compound	space group	case	theory	remark	energy of substitution [eV]
SrCd2As2	P-3m1	In substituting for Cd, 1 of 12 replaced	PET-OMAD-S (machine-learned potential)	-	0.3
KNaCdSnS4	I-4	Ga substituting for Cd, 1 of 4 replaced	DFT (LDA)	doubtful: it includes the strain energy of another functional's geometry	0.8
In4Al3PAs6	R3m	Sn substituting for In (site 1 of 4), 1 of 12 replaced	rMS-RPBEl	doubtful: it includes the strain energy of another functional's geometry	1.0
AuCuIn2Te4	I-42m	Pb substituting for Au, 1 in 5	hybrid DFT (HSE06)	doubtful: it includes the strain energy of another functional's geometry	0.7
Zr3CAs	Cmcm	P substituting for As, 1 of 6 replaced	DFT (r2SCAN)	-	-0.3
Zn2MnPN4	Fmm2	In substituting for Zn, 1 of 8 replaced	DFT-PBEsol	-	0.8
BaCaZnBi2	Cmc21	Ge substituting for Bi (8-fold site), 1 in 12	SevenNet-l3i5 (machine-learned potential)	-	0.4
Rb2NaMgF6	I4/mmm	Cs substituting for Rb, 1 of 6 replaced	MACE-MPA-0 (machine-learned potential)	-	0.0